Calculated properties

| crystal | case | functional | remark | result |
|---|---|---|---|---|
| SiH(CH3)3(ads) → Si(CH3)3(ads) + H(ads) on Ru(0001) at an O precoverage of 9.8 nm⁻² | 1.02 nm² cell | rev-vdW-DF2 | - | transition-state Si–H bond length for the bond being broken 2.00 Å; TS imaginary mode frequency with a frozen slab (absolute value) 272 cm⁻¹; net atomic Bader charges summed over the adsorbate in the transition state 0.25 e; ΔZPE‡ (forward) -0.04 eV |
| splitting of adsorbed SiH3Cl into adsorbed SiH2Cl and one hydrogen adatom on Si-terminated Mo3Si(110) with silicon predeposited at an areal density of 8.9 atoms/nm² | 1.35 nm² cell | rev-vdW-DF2 | - | transition-state Si–H bond length for the bond being broken 1.74 Å; TS imaginary mode frequency with a frozen slab (absolute value) 130 cm⁻¹; net atomic Bader charges summed over the adsorbate in the transition state -0.29 e; ΔZPE‡ (forward) -0.08 eV |
| elementary step SiH4* → SiH3* + H* on the Si termination of tetragonal MoSi2(112) at 9.7 nm⁻² F precoverage | 1.24 nm² cell | rev-vdW-DF2 | the barrier may be too high, as the path starts above the reactants' lowest state; the surface itself rearranges; the layer rearranges into a higher form than its reference, and a lower one may exist; may include a further rebuilding of the surface | transition-state Si–H bond length for the bond being broken 1.97 Å; TS imaginary mode frequency with a frozen slab (absolute value) 312 cm⁻¹; net atomic Bader charges summed over the adsorbate in the transition state -0.22 e; ΔZPE‡ (forward) -0.04 eV |
| the reaction SiH3I* → SiH2I* + H* on Ni/Si-terminated NiSi(010) (axes b < a < c) | - | rev-vdW-DF2 | it probably has a faster way to split | transition-state Si–H bond length for the bond being broken 2.15 Å; TS imaginary mode frequency with a frozen slab (absolute value) 431 cm⁻¹; net atomic Bader charges summed over the adsorbate in the transition state -0.05 e; ΔZPE‡ (forward) -0.05 eV |
| surface reaction Si2H6* → SiH3SiH2* + H* on silicon-terminated CoSi2(111) precovered with 3.4 acac/nm² | 1.49 nm² cell, acac: acetylacetonate | rev-vdW-DF2 | the layer has a lower arrangement that the search missed; the surface itself rearranges; the layer rearranges into a higher form than its reference, and a lower one may exist | transition-state Si–H bond length for the bond being broken 1.74 Å; TS imaginary mode frequency with a frozen slab (absolute value) 570 cm⁻¹; net atomic Bader charges summed over the adsorbate in the transition state -0.28 e; ΔZPE‡ (forward) -0.05 eV |
| the reaction SiH(CH3)3* → Si(CH3)3* + H* on Ir(111) precovered with 7.8 CH3 per nm² | 1.03 nm² cell | rev-vdW-DF2 | the barrier may be too high, as the path starts above the reactants' lowest state; the layer rearranges into a higher form than its reference, and a lower one may exist | transition-state Si–H bond length for the bond being broken 1.78 Å; TS imaginary mode frequency with a frozen slab (absolute value) 109 cm⁻¹; net atomic Bader charges summed over the adsorbate in the transition state 0.19 e; ΔZPE‡ (forward) 0.02 eV |
| Si3H8* → SiH3SiH2SiH2* + H* on Co/Si-terminated CoSi(100) with 3.4 preadsorbed CO per nm² | 1.17 nm² cell | rev-vdW-DF2 | - | transition-state Si–H bond length for the bond being broken 2.60 Å; TS imaginary mode frequency with a frozen slab (absolute value) 358 cm⁻¹; net atomic Bader charges summed over the adsorbate in the transition state 0.02 e; ΔZPE‡ (forward) -0.05 eV |
| splitting of SiH2I2* into SiHI2* and H* on Si-terminated RhSi(011) in the MnP structure type, indexed with b < a < c, precovered by 12.6 Si per square nanometre | 1.58 nm² cell | rev-vdW-DF2 | the search may have missed a lower arrangement of the layer | transition-state Si–H bond length for the bond being broken 1.58 Å; TS imaginary mode frequency with a frozen slab (absolute value) 93 cm⁻¹; net atomic Bader charges summed over the adsorbate in the transition state -0.28 e; ΔZPE‡ (forward) -0.06 eV |
| reaction Si3H8* + F* → SiH3SiH2SiH2* + HF* on Si-terminated PtSi(011) (axes b < a < c) precovered with 5.1 F per nm² | 1.58 nm² cell | rev-vdW-DF2 | - | transition-state Si–H bond length for the bond being broken 2.18 Å; hydrogen-fluorine distance in the activated complex (bond being formed) 1.60 Å; TS imaginary mode frequency with a frozen slab (absolute value) 434 cm⁻¹; net atomic Bader charges summed over the adsorbate in the transition state 0.01 e; ΔZPE‡ (forward) -0.08 eV |